DFT results

Crystal, Case, Functional, Remark, "Piezoelectric constant d33,f of a clamped film (along its normal) [pm/V]"
wurtzite-structure Al₀.₇₅Sc₀.₂₅N with 8.33% of its cation sites occupied by Y, "(0001) film at +3% biaxial strain, one quasi-random Al32Sc12Y4N48 cell, single domain", r2SCAN+rVV10, this method missed its lab check, 19.21
wurtzite AlN with In on 16.7% of the cation sites, "(0001) film at -3% biaxial strain, one quasi-random Al40In8N48 cell, single domain", r²SCAN, the same calculation in r2SCAN+rVV10 missed its lab check, 1.99